Calculated properties

At the r2SCAN+rVV10 level, Zn single atom on pristine 1T-phase HfSe2 monolayer, free-standing (at the transition state for passing through) (remark: the spin state depends on the k-mesh) shows a Hirshfeld-partitioned spin magnetization on Zn of 0.00 μB and a net spin moment of 0 μB. According to r2SCAN+rVV10, Zn/1T-ZrS2 monolayer with one upper-face S monovacancy (one Zn atom, no substrate) (where it lands from below) (remark: the spin state depends on the k-mesh) has a Hirshfeld-partitioned spin magnetization on Zn of 0.00 μB and a net spin moment of 2 μB.